Crystal & Space group & Functional & Result \\
\hline
TaSeS & P3m1 & r2SCAN+rVV10 & interband ε2 (3 eV) 3.4; interband ε2 (5 eV) 7.2 \\
CaAu4ZnGa2 & R-3m & r2SCAN meta-GGA & interband ε2 (0.5 eV) 65; interband ε2 (0.75 eV) 60; interband ε2 (1 eV) 40; interband ε2 (1.25 eV) 31; interband ε2 (1.5 eV) 22; interband ε2 (2 eV) 17 \\